DFT results

SevenNet-0 (machine-learned potential) predicts that ScSO (space group Cm) (remark: doubtful: the cell and its end members may not have kept one structure) has an energy of mixing from ScO2 and ScS2 in the C2/m structure of 2.789 meV/atom.